Calculated properties

amorphous In-Ga-Zn oxide (In:Ga:Zn = 10:1:1), Ga atom (bonded to 4 O; to 5 O without the defect; 2.52 Å from the defect) at an O vacancy (charge +2; the missing O was bonded to 2 In, 1 Ga and 1 Zn; nearest metals Zn at 1.9 Å, In at 2.3 Å, In at 2.5 Å, Ga at 2.5 Å and Ga at 3.6 Å) by HSE06 on r2SCAN geometries (remark: such values missed their lab check; a learned potential made the glass) -> NQCC C_Q for Ga-71 22.4 MHz
amorphous TiO2 surface with an OH density of 4.1 nm⁻², tetrakis(dimethylamido)hafnium adsorbed on a full inhibitor layer of butanethiol (bound by BuSH + OH* → C4H9S* + H2O; 2.7 per nm²), simulation cell cross-section 1.46 nm² by HSE06-D3(BJ)//r2SCAN+rVV10 (remark: not checked against measurements; one patch of a glass that a learned potential made) -> ΔE_ads for the molecularly adsorbed state (negative = stable) -1.95 eV
HOAc on a clean NiAl(110) surface, coverage 1.08 per nm², reacted: split into C2H3O (on Al and Ni) and OH (on Al and Ni), 1 C-O bond opened by r2SCAN+rVV10 (remark: this method missed its lab check; other products may be lower) -> reactive adsorption energy from the gas (negative if exothermic) -1.25 eV
V_O + 2 H near the a-HfO2/a-InGa3Zn2O8 interface, d_int = 1.0 Å (in a-HfO2, from interface #1) by DFT (r2SCAN) (remark: one site in one model; one charge is only metastable; the passivant doesn't stay bonded at the defect; includes a wider rearrangement of the stack; the same calculation in HSE06 missed its lab check) -> thermodynamic charge-state transition energy (+4/+3) measured from the valence band top of amorphous InGa3Zn2O8 4.26 eV, thermodynamic charge-state transition energy (+4/+2) measured from the valence band top of amorphous InGa3Zn2O8 2.09 eV
free pair of neutral neon and aluminum atoms, ΔE = E_pair − ΣE_atom, lowest electronic state identified by scalar-relativistic MP2 (remark: not checked against measurements) -> V(r = 2.6 Å) 0.151 eV, V(r = 2.8 Å) 0.077 eV, V(r = 3 Å) 0.035 eV
low-density amorphous InGaZnO4 (5.53 g/cm³), Zn atom (bonded to 4 O; 1.99 Å from the defect) at an O vacancy (charge +2; the missing O was bonded to 2 In, 1 Ga and 1 Zn; nearest metals Ga at 2.0 Å, Zn at 2.0 Å, In at 2.2 Å, In at 2.7 Å and In at 2.8 Å) by LAK on r2SCAN geometries (remark: such values missed their lab check; a learned potential made the glass) -> electric quadrupole interaction constant C_Q(⁶⁷Zn) 22.5 MHz
NiSi (Pnma), dissolved In, rich limits set by the pure elements or spontaneous vacancies, ignoring other compounds by PBEsol on r2SCAN geometries (remark: the same calculation in r2SCAN missed its lab check; this route is in doubt) -> equilibrium Ea for Si-vacancy-assisted diffusion from the ground-state site, Ni-rich 2.30 eV, Si-rich equilibrium activation enthalpy of diffusion via V_Si, with its most stable site as the zero of energy 3.48 eV
Si adatom on Ni(111) by RPBE//rev-vdW-DF2 (remark: the same calculation in rev-vdW-DF2 missed its lab check) -> formation energy (reference species: SiH4(g), H2(g)) -0.43 eV